1. LuLiS₂ (space group R-3m): PET-OMat-S (machine-learned potential) (remark: without LO-TO splitting) highest Γ-point phonon frequency 286 cm-1
2. NiCuV (space group P-6m2): vdW-DF formation enthalpy 0.04 eV/atom
3. ZrCuSn (space group P63mc), +1.5% biaxial strain in the (0001) plane: HSE06 calculated E_gap 0.00 eV
4. AuTa₄ (space group Fmmm), -1% (010) biaxial strain: PBEsol (remark: without LO-TO splitting) highest Γ-point phonon frequency 170 cm-1
5. MnBa₂TeO₆ (space group Fm-3m), +0.75% (001) biaxial strain: r2SCAN (remark: not the ground state) lowest q = 0 optical phonon frequency ν_opt (minus sign if imaginary) 108.3 cm-1
6. Si₆GeCSn₄ (space group C2), -1.2% (001) biaxial strain: HISS volume 21.9 Å^3/atom
7. Sn₃NiLa₂ (space group Pmm2): PBEsol (remark: without LO-TO splitting) highest Γ-point phonon frequency 265 cm-1
8. Cd₂HgSSe₂ (space group P3m1): Stillinger-Weber (force field) volume 26.9 Å^3/atom